Calculations on monoclinic Al$_{3}$V$_{2}$TaSi$_{3}$ [C2] with GGA-PBE yield a net magnetization of 0.00 μB per atom.

Calculations on cubic TaCuSr$_{2}$O$_{6}$ [Fm-3m] with GGA-PBE yield a volume of 12.6 Å³/atom.